Calculated properties

crystal & system & functional & remark & mean energy of the Sb p level in the conduction band (above the valence band edge) [eV] & bottom of the Sb p level in the conduction band (above the valence band edge) [eV] & top of the Sb p level in the conduction band (above the valence band edge) [eV] & filling of the Sb p level in the conduction band [%] & share on Sb of the Sb p level in the conduction band [%] \\
\hline
Sb-substituted InGaZnO4 (R3m, 25% of the Zn sublattice, 3.1×10²¹ cm⁻³) & Ga and Zn on separate crystal planes, periodically arranged neutral dopants, cell fixed to the undoped r2SCAN one, site point group m, spin-orbit interaction omitted & TASK on r²SCAN geometries & not checked against measurements; its carriers are neither clearly free nor bound; the valence band edge is ill-defined & 5.58 & 4.72 & 6.54 & 0.0 & 38 \\
ZnO (P63mc) with Sb on 2.08% of the Zn sites (8.8×10²⁰ cm⁻³) & periodic array of neutral dopants, at the undoped r2SCAN lattice, site symmetry 3m, no spin-orbit coupling & TASK on r²SCAN geometries & not checked against measurements; another form is close in energy, and other methods may prefer it & 3.94 & 3.90 & 4.00 & 0.0 & 37 \\